{"formula": "reaction AlCpI* → AlI* + (Cp)* on Al-terminated Al3Ta(110)", "xc": "harmonic transition-state theory on RPBE//rev-vdW-DF2", "log10 of the forward rate constant in s⁻¹ (200 °C)": 5.8, "log10 of the forward rate constant in s⁻¹ (300 °C)": 7.0, "log10 of the forward rate constant in s⁻¹ (400 °C)": 7.8}
{"formula": "dissociation of adsorbed H2O into adsorbed OH and H on O-covered, Si-terminated tetragonal MoSi2(112) (12.1 O nm⁻²)", "case": "1.24 nm² cell", "xc": "harmonic transition-state theory on rev-vdW-DF2", "remark": "this method missed its lab check on clean surfaces' barriers; the surface itself rearranges; the layer has a lower arrangement that the search missed; may include a further rebuilding of the surface", "log10 of the forward rate constant in s⁻¹ (200 °C)": 6.4, "log10 of the forward rate constant in s⁻¹ (300 °C)": 7.5, "log10 of the forward rate constant in s⁻¹ (400 °C)": 8.3}
{"formula": "CH3C(CH)O* dissociation to CH3C(C)O* + H* at the (321) surface of molybdenum", "xc": "harmonic transition-state theory on optB88-vdW//rev-vdW-DF2", "remark": "the same calculation in rev-vdW-DF2 missed its lab check on barriers", "log10 of the forward rate constant in s⁻¹ (200 °C)": 9.7, "log10 of the forward rate constant in s⁻¹ (300 °C)": 10.3, "log10 of the forward rate constant in s⁻¹ (400 °C)": 10.7, "log10 of the backward rate constant in s⁻¹ (300 °C, per site at unit coverages)": 3.6}
{"formula": "reaction Ru(EtCp)(dmpd)* → Ru(EtCp)* + dmpd* on Ru(0001)", "case": "dmpd: 2,4-dimethylpentadienyl", "xc": "harmonic transition-state theory on rev-vdW-DF2", "remark": "this method missed its lab check on barriers; an adsorbed state has a lower form, perhaps behind a barrier; only an estimate, as no saddle converged", "log10 of the forward rate constant in s⁻¹ (200 °C)": 5.0, "log10 of the forward rate constant in s⁻¹ (300 °C)": 6.3, "log10 of the forward rate constant in s⁻¹ (400 °C)": 7.2}
{"formula": "reaction between adsorbed IrH and adsorbed H giving adsorbed Ir and adsorbed H2 on Si-terminated IrSi(011) (indexed with b < a < c)", "xc": "harmonic transition-state theory on r²SCAN+rVV10//rev-vdW-DF2", "remark": "the same calculation in rev-vdW-DF2 missed its lab check on barriers; a stray imaginary mode, so a lower structure may lie near; a lower minimum lies just before the saddle; no saddle was found on the path", "log10 of the forward rate constant in s⁻¹ (200 °C, per site at unit coverages)": 2.7, "log10 of the forward rate constant in s⁻¹ (300 °C, per site at unit coverages)": 5.1, "log10 of the forward rate constant in s⁻¹ (400 °C, per site at unit coverages)": 6.9}
{"formula": "the reaction CHC(O)O* → CHCO* + O* on Cu(111)", "xc": "harmonic transition-state theory on rev-vdW-DF2", "remark": "this method missed its lab check on barriers", "log10 of the forward rate constant in s⁻¹ (200 °C)": 9.0, "log10 of the forward rate constant in s⁻¹ (300 °C)": 9.7, "log10 of the forward rate constant in s⁻¹ (400 °C)": 10.2, "log10 of the backward rate constant in s⁻¹ (300 °C, per site at unit coverages)": 9.1}
{"formula": "the reaction cyclo[C(CHCH)CHCHCHCH]* → cyclo[C(CHCH)CCHCHCH]* + H* on Ir(211)", "xc": "harmonic transition-state theory on rev-vdW-DF2", "remark": "this method missed its lab check on barriers", "log10 of the forward rate constant in s⁻¹ (200 °C)": 6.3, "log10 of the forward rate constant in s⁻¹ (300 °C)": 7.5, "log10 of the forward rate constant in s⁻¹ (400 °C)": 8.4, "log10 of the backward rate constant in s⁻¹ (300 °C, per site at unit coverages)": 3.8}
{"formula": "Co(PF3)(a) → Co(a) + PF3(a) on the (100) face of CoSi exposing both Co and Si", "xc": "harmonic transition-state theory on optB88-vdW//rev-vdW-DF2", "remark": "the same calculation in rev-vdW-DF2 missed its lab check on barriers", "log10 of the forward rate constant in s⁻¹ (200 °C)": 8.4, "log10 of the forward rate constant in s⁻¹ (300 °C)": 9.1, "log10 of the forward rate constant in s⁻¹ (400 °C)": 9.7, "log10 of the backward rate constant in s⁻¹ (300 °C, per site at unit coverages)": 9.1}
{"formula": "the reaction AlBrCl* → AlCl* + Br* on Al-terminated γ-TiAl(110)", "xc": "harmonic transition-state theory on rev-vdW-DF2", "remark": "this method missed its lab check on barriers", "log10 of the forward rate constant in s⁻¹ (200 °C)": 9.6, "log10 of the forward rate constant in s⁻¹ (300 °C)": 10.1, "log10 of the forward rate constant in s⁻¹ (400 °C)": 10.5, "log10 of the backward rate constant in s⁻¹ (300 °C, per site at unit coverages)": 11.5}
{"formula": "loss of one H atom from adsorbed HCOO to the Rh(111) surface, leaving CO2* and H*, at a fluorine precoverage of 11.9 atoms per nm²", "case": "1.01 nm² cell", "xc": "harmonic transition-state theory on r²SCAN+rVV10//rev-vdW-DF2", "remark": "the same calculation in rev-vdW-DF2 missed its lab check on clean surfaces' barriers; the barrier may be too high, as the path starts above the reactants' lowest state; the saddle is mainly another motion than the bond's breaking; the slab's lower magnetic state isn't used", "log10 of the forward rate constant in s⁻¹ (200 °C)": 0.7, "log10 of the forward rate constant in s⁻¹ (300 °C)": 2.9, "log10 of the forward rate constant in s⁻¹ (400 °C)": 4.5, "log10 of the backward rate constant in s⁻¹ (300 °C, per site at unit coverages)": -2.8}
{"formula": "*RhCl(CO)2 + *AlCl2 → *Rh(CO)2 + *AlCl3 on the mixed Al/Rh-terminated RhAl(110) surface", "xc": "harmonic transition-state theory on RPBE//rev-vdW-DF2", "remark": "close to its periodic image, so may depend on the cell's size; the saddle is only one stage's, and another may be higher; DFT didn't follow the whole path", "log10 of the forward rate constant in s⁻¹ (200 °C, per site at unit coverages)": 11.0, "log10 of the forward rate constant in s⁻¹ (300 °C, per site at unit coverages)": 11.1, "log10 of the forward rate constant in s⁻¹ (400 °C, per site at unit coverages)": 11.2, "log10 of the backward rate constant in s⁻¹ (300 °C, per site at unit coverages)": 5.8}
{"formula": "decomposition of an adsorbed C6 chain to adsorbed CCCCC and a carbon adatom on aluminum-terminated RuAl(100)", "case": "chain-C6: a chain of bare carbon atoms", "xc": "harmonic transition-state theory on RPBE//rev-vdW-DF2", "log10 of the forward rate constant in s⁻¹ (200 °C)": -9.3, "log10 of the forward rate constant in s⁻¹ (300 °C)": -5.6, "log10 of the forward rate constant in s⁻¹ (400 °C)": -3.0, "log10 of the backward rate constant in s⁻¹ (300 °C, per site at unit coverages)": -0.6}
{"formula": "the reaction CH3NCH2* → CH3N* + CH2* on Ni/Si-terminated NiSi(111)", "xc": "harmonic transition-state theory on RPBE//rev-vdW-DF2", "log10 of the forward rate constant in s⁻¹ (200 °C)": 2.6, "log10 of the forward rate constant in s⁻¹ (300 °C)": 4.6, "log10 of the forward rate constant in s⁻¹ (400 °C)": 6.1, "log10 of the backward rate constant in s⁻¹ (300 °C, per site at unit coverages)": 1.4, "log10 of the reaction probability per collision from the gas (300 °C)": -1.4}
{"formula": "dissociation of adsorbed CH3F into adsorbed CH3 and F on the Al/Ni-terminated NiAl(110) surface", "xc": "harmonic transition-state theory on rev-vdW-DF2", "remark": "this method missed its lab check on barriers", "log10 of the forward rate constant in s⁻¹ (200 °C)": 6.3, "log10 of the forward rate constant in s⁻¹ (300 °C)": 7.5, "log10 of the forward rate constant in s⁻¹ (400 °C)": 8.4, "log10 of the backward rate constant in s⁻¹ (300 °C, per site at unit coverages)": -1.6, "log10 of the reaction probability per collision from the gas (300 °C)": -5.1}
{"formula": "reaction Mo(HN(CH3)2)(N(CH3)2)3(NH)* → Mo(N(CH3)2)3(NH)* + HN(CH3)2* on Mo/N-terminated β-Mo2N(001)", "xc": "harmonic transition-state theory on rev-vdW-DF2", "remark": "this method missed its lab check on barriers; the barrier may be too low, as DFT didn't follow the whole path; a much lower path may exist; the saddle is mainly another motion than the bond's breaking", "log10 of the forward rate constant in s⁻¹ (200 °C)": -2.9, "log10 of the forward rate constant in s⁻¹ (300 °C)": 0.4, "log10 of the forward rate constant in s⁻¹ (400 °C)": 2.7, "log10 of the backward rate constant in s⁻¹ (300 °C, per site at unit coverages)": -10.6}
{"formula": "CH3O* dissociation to CH3* + O* at the (110) surface of tungsten", "xc": "harmonic transition-state theory on optB88-vdW//rev-vdW-DF2", "remark": "the same calculation in rev-vdW-DF2 missed its lab check on barriers", "log10 of the forward rate constant in s⁻¹ (200 °C)": 2.8, "log10 of the forward rate constant in s⁻¹ (300 °C)": 4.8, "log10 of the forward rate constant in s⁻¹ (400 °C)": 6.1, "log10 of the backward rate constant in s⁻¹ (300 °C, per site at unit coverages)": -9.4}
{"formula": "SiCl3* → SiCl2* + Cl* on the Si-terminated tetragonal WSi2(112) surface", "xc": "harmonic transition-state theory on r²SCAN+rVV10//rev-vdW-DF2", "remark": "the same calculation in rev-vdW-DF2 missed its lab check on barriers", "log10 of the forward rate constant in s⁻¹ (200 °C)": 9.7, "log10 of the forward rate constant in s⁻¹ (300 °C)": 10.2, "log10 of the forward rate constant in s⁻¹ (400 °C)": 10.5, "log10 of the backward rate constant in s⁻¹ (300 °C, per site at unit coverages)": 6.1}
{"formula": "dissociation of adsorbed AlHBr into adsorbed AlH and Br on the Al/Sc-terminated Al3Sc(111) surface", "xc": "harmonic transition-state theory on r²SCAN+rVV10//rev-vdW-DF2", "remark": "the same calculation in rev-vdW-DF2 missed its lab check on barriers", "log10 of the forward rate constant in s⁻¹ (200 °C)": 10.2, "log10 of the forward rate constant in s⁻¹ (300 °C)": 10.7, "log10 of the forward rate constant in s⁻¹ (400 °C)": 11.0, "log10 of the backward rate constant in s⁻¹ (300 °C, per site at unit coverages)": 9.5}
{"formula": "reaction Pt(MeCp)(CH3)* → Pt(CH3)* + (MeCp)* on Pt(111)", "xc": "harmonic transition-state theory on rev-vdW-DF2", "remark": "this method missed its lab check on barriers", "log10 of the forward rate constant in s⁻¹ (200 °C)": 8.3, "log10 of the forward rate constant in s⁻¹ (300 °C)": 9.2, "log10 of the forward rate constant in s⁻¹ (400 °C)": 9.9, "log10 of the backward rate constant in s⁻¹ (300 °C, per site at unit coverages)": 7.6}
{"formula": "HCO(ads) → CO(ads) + H(ads) on ε-TaN(10-11) (N termination)", "xc": "harmonic transition-state theory on r²SCAN+rVV10//rev-vdW-DF2", "remark": "the same calculation in rev-vdW-DF2 missed its lab check on barriers; the saddle has no imaginary mode on a rigid slab; the barrier may be too low, as DFT didn't follow the whole path", "log10 of the forward rate constant in s⁻¹ (200 °C)": -2.8, "log10 of the forward rate constant in s⁻¹ (300 °C)": 0.2, "log10 of the forward rate constant in s⁻¹ (400 °C)": 2.2, "log10 of the backward rate constant in s⁻¹ (300 °C, per site at unit coverages)": 4.1}
{"formula": "reaction Al(CH3CH(CH2)CH3)3Cl* + CoCl* → Al(CH3CH(CH2)CH3)2Cl* + Co(CH3CH(CH2)CH3)Cl* on Al/Co-terminated CoAl(110)", "xc": "harmonic transition-state theory on rev-vdW-DF2", "remark": "this method missed its lab check on barriers; the program warned about an electronic state; further bonds break past the saddle", "log10 of the forward rate constant in s⁻¹ (200 °C, per site at unit coverages)": 2.2, "log10 of the forward rate constant in s⁻¹ (300 °C, per site at unit coverages)": 4.0, "log10 of the forward rate constant in s⁻¹ (400 °C, per site at unit coverages)": 5.3, "log10 of the backward rate constant in s⁻¹ (300 °C, per site at unit coverages)": -1.4}
{"formula": "the reaction CH3CCH* → CH2CCH* + H* on Si-terminated NiSi2(111)", "xc": "harmonic transition-state theory on r²SCAN+rVV10//rev-vdW-DF2", "remark": "the same calculation in rev-vdW-DF2 missed its lab check on barriers", "log10 of the forward rate constant in s⁻¹ (200 °C)": 2.6, "log10 of the forward rate constant in s⁻¹ (300 °C)": 4.3, "log10 of the forward rate constant in s⁻¹ (400 °C)": 5.6, "log10 of the backward rate constant in s⁻¹ (300 °C, per site at unit coverages)": 6.5, "log10 of the reaction probability per collision from the gas (300 °C)": 0.0}
{"formula": "dissociation of adsorbed SiBrI into adsorbed SiBr and I on Si/Ti-terminated C54 TiSi2(131) (a < b < c setting)", "xc": "harmonic transition-state theory on RPBE//rev-vdW-DF2", "remark": "a bond is so stretched that an adsorbate may be little more than its pieces; a lower path, on which other bonds change too, may exist; the barrier may be far too high, as the path may not begin at the reactant's lowest pose; the path may not begin at the reactant's pose", "log10 of the forward rate constant in s⁻¹ (200 °C)": 2.5, "log10 of the forward rate constant in s⁻¹ (300 °C)": 4.3, "log10 of the forward rate constant in s⁻¹ (400 °C)": 5.6}
{"formula": "reaction Ti(CH3)2(Cp)* → Ti(CH3)2* + (Cp)* on Al-terminated Al3Ti(110)", "xc": "harmonic transition-state theory on r²SCAN+rVV10//rev-vdW-DF2", "remark": "the same calculation in rev-vdW-DF2 missed its lab check on barriers; may include the slab's own magnetism; only an estimate, as no saddle converged", "log10 of the forward rate constant in s⁻¹ (200 °C)": -1.2, "log10 of the forward rate constant in s⁻¹ (300 °C)": 1.3, "log10 of the forward rate constant in s⁻¹ (400 °C)": 3.0}